Computed values

Calculations on WCl5 adsorbed on bare monoclinic HfO2(001) (coverage 0.95 per nm², reacted: split into WCl4 (on Hf and O) and Cl (on Hf), 1 W-Cl bond opened) with RPBE-D3//r²SCAN+rVV10 (remark: not checked against measurements; the surface is metastable, as it has a lower form; other products may be lower) yield a reactive adsorption energy from the gas (negative if exothermic) of -3.66 eV.